Calculated properties

The recoil ejection of HfCl3 from the surface of a-HfO₂, initially bare, after adding HCl at 5.0 nm⁻² (outward-normal kick to the whole HfCl₃ group incl. shared ligands, 3 Hf-O and 2 Cl-Hf bonds to the surface, Hf 2.27 Å below the highest atom, 1.19 nm² cell, 0 K, one trajectory, 11.77 eV recoil) was studied in r2SCAN molecular dynamics (remark: may be off, as the trajectory didn't conserve energy well; a learned potential made the glass), where its angle of departure from the surface normal as the recoiling HfCl₃(OH) comes clear equals 23 deg, its lateral kinetic energy of HfCl₃(OH) as it clears the surface equals 0.24 eV, its kinetic energy of the HfCl₃(OH) group about its centre of mass as it comes free equals 1.19 eV, its slab KE as the HfCl₃(OH) fragment clears the surface equals 2.64 eV and its largest slab-atom displacement at the moment the ejected HfCl₃(OH) comes clear equals 3.01 angstrom.